Q: What does r2SCAN+rVV10 give for a surface Pt atom (bonded to 9 Pt, and to S of the adsorbate; 0.1 Å above the adsorbate-free surface's top heavy atom) beside intact adsorbed EtSH on bare Pt(111) surface (coverage = 0.94/nm2)?
A: The shortest Pt–Pt bond is 2.81 Å, the Pt-Pt bond length (max) is 2.88 Å and the Pt–S bond length to the adsorbate is 2.27 Å.